Simulation summary

gallium nitride (GaN), Ir incorporated on the Ga sublattice ($\mathrm{Ir_{Ga}}$), charge 0, spin 1, about Cs symmetry, nucleus: Ga with 4 N at 1.93 to 1.96 Å, 3.2 Å from the atom with the most spin by r2SCAN on HSE06 geometries (remark: the isotropic part lacks core polarization; in a test radical the isotropic part was over 25% off the all-electron value) => isotropic hyperfine parameter a(⁶⁹Ga) -12.9 MHz, Ga-69 dipolar hyperfine constant A$_{dip}$ (A∥ = A$_{iso}$ + 2A_dip) 0.72 MHz